Simulation summary

Task: estimate the PET-OMat-S+D3(BJ) (machine-learned potential) result for MgCd2HgSe4 (Amm2).
Answer: lowest optical phonon frequency at Γ (imaginary shown as negative) 19.67 cm^-1, lattice thermal conductivity at room temperature, averaged over x, y and z 1.472 W m-1 K-1 and κl,avg (300 K, no isotope scattering) 1.485 W m-1 K-1

Q: What does PBEsol give for Nb2V2CN3 (P2/m)?
A: The lowest optical phonon frequency at Γ (imaginary shown as negative) is 194.8 cm^-1, the electron-phonon mass enhancement parameter λ is 0.396 and the electron MFP at room temperature is 5.029 nm.

Q: What does MACE-MPA-0 (machine-learned potential) give for MgNb2O6 (C2/m)?
A: The lowest optical phonon frequency at Γ (imaginary shown as negative) is -98.26 cm^-1.

Task: estimate the PET-MAD-S 1.6 (machine-learned potential) result for SrLa2Al2 (Cmmm).
Answer: lowest optical phonon frequency at Γ (imaginary shown as negative) 61.83 cm^-1

Q: What does PET-OMat-S (machine-learned potential) give for ScRhNiCd (F-43m)?
A: The lowest optical phonon frequency at Γ (imaginary shown as negative) is 139.3 cm^-1.

Q: What does r2SCAN give for MnCo2Pd (P4mm)?
A: The lowest optical phonon frequency at Γ (imaginary shown as negative) is 118.8 cm^-1.

Q: What does r2SCAN give for PtAg3 (Pm-3m)?
A: The lowest optical phonon frequency at Γ (imaginary shown as negative) is 110.7 cm^-1.

Q: What does PBEsol give for moissanite-6H (SiC) (-1% biaxial strain in the (10-10) plane)?
A: The lowest optical phonon frequency at Γ (imaginary shown as negative) is 138.7 cm^-1, the relative permittivity εr (electronic contribution, averaged over directions) is 7.143 and the orientationally averaged refractive index in the long-wavelength limit is 2.673.
Experiment gives unstrained SiC (6H, P63mc) an electronic permittivity of 6.7 (300 K) and a refractive index of 2.7.

Q: What does HSE06 give for Sc2IrAg (P4/mmm)?
A: The lowest optical phonon frequency at Γ (imaginary shown as negative) is 61.06 cm^-1.

Task: estimate the PBEsol result for chalcopyrite ZnSnAs2 (at 2 GPa).
Answer: lowest optical phonon frequency at Γ (imaginary shown as negative) 54.95 cm^-1

Task: estimate the rVV10 result for Kr (P63/mmc) (at 3 GPa).
Answer: lowest optical phonon frequency at Γ (imaginary shown as negative) 47.65 cm^-1

Task: estimate the r2SCAN result for ZnBiAsSe (R3m).
Answer: lowest optical phonon frequency at Γ (imaginary shown as negative) 30.05 cm^-1